Simulation summary

- rhombohedral ZnSnSSe [R3m], freestanding sheet, thickness of 2 layers: HSE06@PBE (remark: doubtful) IP 5.7 eV
- monoclinic Pb2SrO2Cl2 [C2/m], freestanding sheet, 1L: r2SCAN+rVV10 IP 6.4 eV
- triclinic Hg3Cs2Ge2S8 [P-1], (110) surface, 8.0 Å thin film: r2SCAN IP 5.8 eV
- ScNaCs2H6, slab model of the (110) surface, ≈9 Å thick, H → F substitution at the outermost H sites: optB88-vdW IP 5.4 eV
- chalcopyrite BeGeN2, (110) surface, 7.4 Å thin film: OFR2 IP 5.8 eV
- roterbärite (BiPdCuSe3), (001) surface, 20.0 Å thin film: TM IP 4.9 eV
- perovskite GaLuO3 [Pnma], (100) surface, 5.5 Å thin film: HISS IP 7.4 eV
- monoclinic MoW2S6 [Cm], freestanding sheet, thickness of 2 layers: HSE06@PBE (remark: doubtful) IP 5.5 eV
- monoclinic ordered NaCl0.8Br0.2 [C2/m], (010) surface, 6.0 Å thin film: HISS IP 7.2 eV
- monoclinic ZrSSe [P2/m], freestanding sheet, thickness of 3 layers: vdW-DF IP 5.9 eV
- monoclinic CuRbO2 [C2/c], (100) surface, 9.6 Å thin film: HSE06 IP 6.3 eV
- ordered GeSe0.5Te0.5, freestanding sheet: PBEsol (remark: doubtful) IP 4.2 eV
- InCrO3 [Pnma], (100) surface, 5.4 Å film: HISS (remark: not the ground state) IP 7.0 eV
- Pb4SnS2Se3 [Cm], (010) surface, 4.2 Å film: HSE06 IP 5.0 eV
- monoclinic Bi2CaO4 [C2/m], (001) surface, 12.2 Å thin film: r2SCAN IP 5.8 eV
- tetragonal ordered AlP0.2Sb0.8 [I-4], (100) surface, 4.7 Å thin film: HSE06 IP 4.3 eV
- orthorhombic PbBa2F6 [Immm], (001) surface, 6.4 Å thin film: HSE06 IP 6.2 eV
- Al2SSe2 [Imm2], (100) surface, 11.4 Å film: HSE06 IP 7.0 eV
- RbAuSeS2 [C2/c], (100) surface, 9.1 Å film: rev-vdW-DF2 (remark: doubtful: the cells may differ in a second way, such as a distortion that only some of them made, so their differences needn't come from the stated change) IP 4.9 eV
- orthorhombic Ga4InPAs4 [Imm2], (010) surface, 6.0 Å thin film: HSE06 IP 5.3 eV
- trigonal Ag2CaS2 [P-3m1], (10-11) surface, 9.5 Å thin film: TM IP 4.7 eV
- monoclinic Zn2Mg2Se3Te [Cm], (010) surface, 8.3 Å thin film: HSE06 IP 6.4 eV
- beta-NaFeO2-type magnesium tin nitride, (100) surface, 5.9 Å thin film: HISS IP 5.9 eV
- Si3Ge2Sn [I-4m2], (100) surface, 4.0 Å film, hydrogen-capped: HISS IP 5.2 eV
- AsP3, Pb substitutional on As (PbAs) in a sheet, on 1 of 12 sublattice sites: TASK (remark: doubtful) IP 5.3 eV
- tetragonal SnIn2ZnSb4 [I-42m], (100) surface, 12.8 Å thin film: PBEsol IP 4.8 eV
- orthorhombic Cu2LiCsBr4 [I222], (100) surface, 9.8 Å thin film: HISS+SOC IP 7.1 eV
- Sr2CaI6, neutral Sr vacancy in a sheet, 45-atom cell: r2SCAN IP 6.7 eV
- tetragonal barium chromate(VI) [I4_1/amd], (110) surface, 5.6 Å thin film: PBEsol IP 6.8 eV
- triclinic CuC4NH3I [P-1], freestanding sheet, 1L: HSE06+D3 IP 5.0 eV
- monoclinic CaRb2Br4 [C2/m], (100) surface, 12.2 Å thin film: HLE17 IP 7.3 eV
- hexagonal BiAgCa [P6_3mc], (10-10) surface, 4.2 Å thin film: r2SCAN IP 4.2 eV